We ran r2SCAN+rVV10 on the band of the rock of SiH3 bonded to Si (mixed with the motion of the slab's own bonds; 2 modes per cell) at the reacting site after the step SiH3Cl(g) → SiH3* + Cl* (at two bonded surface atoms (bare Si and bare Si)) on otherwise H-covered Si(110) (1.3 nm² cell) (remark: the product may have lower forms) and found that its share of the assigned vibration in the band is 67 %.